Computed values

| crystal | space group | system | method | remark | e²qQ/h of ⁷³Ge [MHz] | local spin population from Voronoi analysis [electrons] |
|---|---|---|---|---|---|---|
| rutile GeO2 | P42/mnm | Sb on Ge's site next to a vacancy of Ge, charge -2, spin 1/2, about C1 symmetry, nucleus: Ge with 6 O at 1.87 to 1.94 Å, 3.27 Å from the atom with the most spin | DD-PBE0 on HSE06 geometries | - | 17.8 | -0.001 |
| hexagonal gallium mononitride | - | F–Ge complex (F_i–Ge_Ga), charge +1, spin 1/2, about C1 symmetry, nucleus: Ge with 4 N at 1.89 to 1.91 Å, part of the defect, 4.11 Å from the atom with the most spin | PBEsol on HSE06 geometries | this charge is never the stable one | -11.3 | 0.000 |
| monoclinic zirconium oxide | - | Ge–C complex (Ge_Zr–C_O), charge -1, spin 1/2, on the O site with 4 Zr at a mean 2.21 Å, about C1 symmetry, nucleus: Ge with 3 O at 1.81 to 1.87 Å and 1 C at 1.91 Å, part of the defect, 1.91 Å from the atom with the most spin | DD-PBE0 on HSE06 geometries | this charge is never the stable one | 78.6 | -0.003 |
| alpha-aluminium oxide | R-3c | Ge–C complex (Ge_Al–C_O), charge +1, spin 1, about C1 symmetry, nucleus: Ge with 1 C at 1.86 Å and 5 O at 1.86 to 2.03 Å, part of the defect, 1.86 Å from the atom with the most spin | r2SCAN on HSE06 geometries | - | 70.7 | 0.001 |
| wurtzite aluminium nitride | P63mc | Ge–Ge complex (Ge_Al–Ge_Al), charge +1, spin 1/2, about Cs symmetry, nucleus: Ge with 4 N at 1.94 to 2.20 Å, part of the defect and with the most spin | PBEsol on HSE06 geometries | this charge is never the stable one | 8.55 | 0.260 |
| 4H-SiC | P63mc | Be on Si's site next to Ge on Si's site, 4H polytype, charge -1, spin 1/2, on the hexagonal site of Si and the hexagonal site of Si, about C1 symmetry, nucleus: Ge with 4 C at 1.94 to 1.98 Å, part of the defect, 4.84 Å from the atom with the most spin | PBEsol on HSE06 geometries | - | 10.3 | 0.014 |